Formula; Space group; System; Method; Remark; Isotropic ¹⁹F hyperfine coupling a [MHz]; Axial ¹⁹F hyperfine coupling b (A∥ = a + 2b) [MHz]; Net spin on the atom (in its Voronoi cell) [electrons]
4H-SiC; P6₃mc; beryllium-fluorine pair (Be(Si)–F(C)), 4H polytype, charge 0, spin 1/2, on the hexagonal site of Si and the quasi-cubic site of C, about C1 symmetry, nucleus: F with 2 Si at 1.85 Å, part of the defect, 2.58 Å from the atom with the most spin; DD-PBE0 on HSE06 geometries; this charge is never the stable one; 1462; 56.3; 0.110